DFT results

strontium niobium oxide Sr2NbO4 (space group I4/mmm), (110)-oriented surface | PBEsol | surface energy per unit area 1.05 J/m²
lead gadolinium sulfide PbGd2S4 (space group I-42d), (110)-oriented surface | r²SCAN | surface energy per unit area 0.56 J/m²
Mg-In compound Mg5In6 (space group C2/m), (20-1)-oriented surface | r²SCAN | surface energy per unit area 0.51 J/m²
pyrite-type ruthenium disulfide, (100)-oriented surface | r²SCAN | surface energy per unit area 1.26 J/m²
Ti5PS4 (space group P-6m2), (10-12)-oriented surface | PBEsol | surface energy per unit area 1.77 J/m²
calcium platinum oxide CaPtO3 (space group Cmcm), (011)-oriented surface | r²SCAN | surface energy per unit area 1.58 J/m²
lanthanum yttrium carbide LaY2C4 (space group C2/m), (001)-oriented surface | r²SCAN+rVV10 | surface energy per unit area 1.03 J/m²
Mg2Cd2Te3Se (space group C2), (11-1)-oriented surface | r²SCAN+rVV10 | surface energy per unit area 0.44 J/m²
KGaSnSi4P2 (space group P3m1), (0001)-oriented surface | r²SCAN+rVV10 | surface energy per unit area 0.61 J/m²
beryllium cobalt sulfide BeCo2S4 (space group Fd-3m), (311)-oriented surface, no spin | r²SCAN (remark: may be polar) | surface energy per unit area 1.06 J/m²
Sr-Rh compound Sr3Rh (space group C2/m), (001)-oriented surface | r²SCAN+rVV10 | surface energy per unit area 0.30 J/m²
Rb3Zn4As4Br (space group P4/mmm), (104)-oriented surface | r²SCAN | surface energy per unit area 0.36 J/m²
magnesium aluminum niobium oxide MgAl2Nb4O10 (space group Pnnm), (130)-oriented surface | r²SCAN | surface energy per unit area 1.94 J/m²
Nb-W compound Nb3W (space group Pmma), (011)-oriented surface | r²SCAN | surface energy per unit area 2.75 J/m²
Tb-Ga compound TbGa3 (space group P6_3/mmc), (10-11)-oriented surface | r²SCAN | surface energy per unit area 1.13 J/m²
Nb2FeOsSb2 (space group P-4m2), (201) surface, no spin | r²SCAN (remark: may be polar) | surface energy per unit area 2.14 J/m²
La5Ge3N (space group P4/ncc), (112) surface | PBEsol | surface energy per unit area 0.93 J/m²
chromium manganese arsenide Cr2Mn3As3 (space group I4/mmm), (001)-oriented surface | r²SCAN | surface energy per unit area 0.68 J/m²
Li2Ti3Pd2CuIn3 (space group I-4m2), (103)-oriented surface | r²SCAN | surface energy per unit area 1.52 J/m²
A-site-ordered quadruple perovskite PbHg3Ti4O12 (space group Im-3), (211)-oriented surface | r²SCAN | surface energy per unit area 0.89 J/m²
K-Cd-Tl-Pb compound K6CdTl6Pb6 (space group R-3), (11-20)-oriented surface | r²SCAN | surface energy per unit area 0.20 J/m²
SnTe3O8 (space group Ia-3), (211)-oriented surface | r²SCAN+rVV10 | surface energy per unit area 1.05 J/m²
lutetium uranium oxide Lu2UO6 (space group C2/c), (42-1)-oriented surface | r²SCAN | surface energy per unit area 0.85 J/m²
barium bismuth oxide BaBi2O6 (space group P-31m), (10-11)-oriented surface | r²SCAN+rVV10 | surface energy per unit area 0.83 J/m²